First-principles data

With r²SCAN, we obtain for O at an interstitial site in a-InGaZnO$_4$ (at a site where it rests at charge 0 as a peroxide ion, with O bonded to Zn at 1.95 Å, Zn at 2.06 Å, and O bonded to Ga at 1.90 Å, In at 2.32 Å, Fermi level at the conduction band minimum, against ½O2) (remark: a learned potential made the glass; not checked against measurements, and a related check on crystals missed; a single hole may be bound too weakly; one site in one model) a defect formation energy, q = -1 of 0.45 eV.